Calculated properties

* wurtzite-type Al₀.₆₇Sc₀.₃₃N(0001) layer contacted on both sides by grounded TiN(001) electrodes, 8-cation-plane alloy slab with ordered zigzag chains of the minor cation, TiN in the NaCl structure epitaxially strained to the slab, atomically abrupt contacts, no domain walls: PBEsol with a finer k-mesh on r2SCAN+rVV10 geometries (remark: the same calculation in r2SCAN+rVV10 missed its lab check; the electrode is strained by up to 5.6%; a band edge is near the Fermi level in r2SCAN+rVV10, so carriers may spill into the film; includes any change in the interface's bonding) change in electron barrier height on polarisation reversal (pointing away from the electrode minus towards it) 0.90 eV
* MFM capacitor at 0 V (ferroelectric: tetragonal P4mm PbTiO₃ (001), both electrodes: Pt (001)), thickness 17 cation planes, terminated by TiO₂, in-plane biaxial strain -2%, face-centered cubic platinum strained to match the ferroelectric, abrupt junctions, single-domain state: LDA on r2SCAN+rVV10 geometries (remark: the same calculation in r2SCAN+rVV10 missed its lab check; includes any change in the interface's bonding) change in electron barrier height on polarisation reversal (pointing away from the electrode minus towards it) -0.24 eV